First-principles data

harmonic transition-state theory on r2SCAN+rVV10//rev-vdW-DF2 run on CH2C(O)CC(CH)O(a) → CH2C(O)CC(C)O(a) + H(a) on the Mo(110) facet (remark: the same calculation in rev-vdW-DF2 missed its lab check on barriers) finished: base-10 logarithm of the forward reaction rate constant in s⁻¹ at 200 °C = 4.4, base-10 logarithm of the forward reaction rate constant in s⁻¹ at 300 °C = 5.8, base-10 logarithm of the forward reaction rate constant in s⁻¹ at 400 °C = 6.9, lg(k_rev/s⁻¹) at 300 °C, site-normalised, unit coverages = 1.6
harmonic transition-state theory on RPBE//rev-vdW-DF2 run on the reaction Ta(CH3O)3(NH3)* → Ta(CH3O)2(NH3)* + CH3O* on N-terminated ε-TaN(10-11) finished: base-10 logarithm of the forward reaction rate constant in s⁻¹ at 200 °C = 13.0, base-10 logarithm of the forward reaction rate constant in s⁻¹ at 300 °C = 13.1, base-10 logarithm of the forward reaction rate constant in s⁻¹ at 400 °C = 13.1, lg(k_rev/s⁻¹) at 300 °C, site-normalised, unit coverages = 3.5
harmonic transition-state theory on r2SCAN+rVV10//rev-vdW-DF2 run on CH3N(CH2)NH2(a) → CH3N(CH)NH2(a) + H(a) on the W(110) facet (remark: the same calculation in rev-vdW-DF2 missed its lab check on barriers) finished: base-10 logarithm of the forward reaction rate constant in s⁻¹ at 200 °C = 9.7, base-10 logarithm of the forward reaction rate constant in s⁻¹ at 300 °C = 10.3, base-10 logarithm of the forward reaction rate constant in s⁻¹ at 400 °C = 10.8, lg(k_rev/s⁻¹) at 300 °C, site-normalised, unit coverages = 2.0
harmonic transition-state theory on RPBE//rev-vdW-DF2 run on the reaction Ru(cyclo[CCHCHCHCH])(CH3)(CO)2* → Ru(CH3)(CO)2* + cyclo[CCHCHCHCH]* on Ru(0001) finished: base-10 logarithm of the forward reaction rate constant in s⁻¹ at 200 °C = 2.2, base-10 logarithm of the forward reaction rate constant in s⁻¹ at 300 °C = 4.0, base-10 logarithm of the forward reaction rate constant in s⁻¹ at 400 °C = 5.4, lg(k_rev/s⁻¹) at 300 °C, site-normalised, unit coverages = 9.5
harmonic transition-state theory on optB88-vdW//rev-vdW-DF2 run on reaction CH4* → CH3* + H* on Al/Ni-terminated NiAl(110) precovered with 8.5 CH3 per nm², 0.94 nm² cell (remark: the same calculation in rev-vdW-DF2 missed its lab check on clean surfaces' barriers; the barrier may be too high, as the path starts above the reactants' lowest state) finished: base-10 logarithm of the forward reaction rate constant in s⁻¹ at 200 °C = -15.0, base-10 logarithm of the forward reaction rate constant in s⁻¹ at 300 °C = -10.7, base-10 logarithm of the forward reaction rate constant in s⁻¹ at 400 °C = -7.6, lg(k_rev/s⁻¹) at 300 °C, site-normalised, unit coverages = 6.3, log10 of the unblocked reaction probability per gas-surface encounter at 300 °C (no blocking by the layer) = -21.9
harmonic transition-state theory on rev-vdW-DF2 run on Al3Ti(110) surface reaction AlH(N(CH3)2) → AlH + N(CH3)2 (Al termination, all species adsorbed) (remark: this method missed its lab check on barriers) finished: base-10 logarithm of the forward reaction rate constant in s⁻¹ at 200 °C = 4.8, base-10 logarithm of the forward reaction rate constant in s⁻¹ at 300 °C = 6.3, base-10 logarithm of the forward reaction rate constant in s⁻¹ at 400 °C = 7.4, lg(k_rev/s⁻¹) at 300 °C, site-normalised, unit coverages = 8.4
harmonic transition-state theory on RPBE//rev-vdW-DF2 run on reaction Ru(EtCp)* → Ru* + (EtCp)* on Al-terminated RuAl(100) (remark: no saddle, and the path may rise further) finished: base-10 logarithm of the forward reaction rate constant in s⁻¹ at 200 °C = -4.3, base-10 logarithm of the forward reaction rate constant in s⁻¹ at 300 °C = -1.3, base-10 logarithm of the forward reaction rate constant in s⁻¹ at 400 °C = 0.9, lg(k_rev/s⁻¹) at 300 °C, site-normalised, unit coverages = 10.6
harmonic transition-state theory on r2SCAN+rVV10//rev-vdW-DF2 run on the reaction CCCC* → 2 C2* on Si-terminated tetragonal MoSi2(112) (remark: the same calculation in rev-vdW-DF2 missed its lab check on barriers; the saddle has no imaginary mode on a rigid slab; the surface itself rearranges; the barrier may be too low, as DFT didn't follow the whole path) finished: base-10 logarithm of the forward reaction rate constant in s⁻¹ at 200 °C = -5.8, base-10 logarithm of the forward reaction rate constant in s⁻¹ at 300 °C = -2.3, base-10 logarithm of the forward reaction rate constant in s⁻¹ at 400 °C = 0.2, lg(k_rev/s⁻¹) at 300 °C, site-normalised, unit coverages = 5.3
harmonic transition-state theory on RPBE//rev-vdW-DF2 run on PH* + * → H* + P* on Si-terminated CoSi2(111), with * a surface site finished: base-10 logarithm of the forward reaction rate constant in s⁻¹ at 200 °C = 7.0, base-10 logarithm of the forward reaction rate constant in s⁻¹ at 300 °C = 8.1, base-10 logarithm of the forward reaction rate constant in s⁻¹ at 400 °C = 8.9, lg(k_rev/s⁻¹) at 300 °C, site-normalised, unit coverages = 7.2
harmonic transition-state theory on r2SCAN+rVV10//rev-vdW-DF2 run on loss of one H atom from adsorbed CHCCHC to the Al/Ir-terminated IrAl(110) surface, leaving CCHCC* and H* (remark: the same calculation in rev-vdW-DF2 missed its lab check on barriers; a much lower path may exist) finished: base-10 logarithm of the forward reaction rate constant in s⁻¹ at 200 °C = 0.7, base-10 logarithm of the forward reaction rate constant in s⁻¹ at 300 °C = 3.0, base-10 logarithm of the forward reaction rate constant in s⁻¹ at 400 °C = 4.6, lg(k_rev/s⁻¹) at 300 °C, site-normalised, unit coverages = 3.8
harmonic transition-state theory on RPBE//rev-vdW-DF2 run on reaction CH3C(a) → CH2C(a) + H(a) on RhSi(011) in the MnP structure with Si termination (axes b < a < c) finished: base-10 logarithm of the forward reaction rate constant in s⁻¹ at 200 °C = 5.9, base-10 logarithm of the forward reaction rate constant in s⁻¹ at 300 °C = 7.0, base-10 logarithm of the forward reaction rate constant in s⁻¹ at 400 °C = 7.9, lg(k_rev/s⁻¹) at 300 °C, site-normalised, unit coverages = 6.1
harmonic transition-state theory on r2SCAN+rVV10//rev-vdW-DF2 run on the reaction NH* + O* → OH* + N* on Ni-terminated δ-Ni2Si(100) (axes b < a < c) (remark: the same calculation in rev-vdW-DF2 missed its lab check on barriers) finished: log10 k_fwd (s⁻¹ per site, unit coverages) at 200 °C = 5.9, log10 k_fwd (s⁻¹ per site, unit coverages) at 300 °C = 7.1, log10 k_fwd (s⁻¹ per site, unit coverages) at 400 °C = 8.0, lg(k_rev/s⁻¹) at 300 °C, site-normalised, unit coverages = 10.3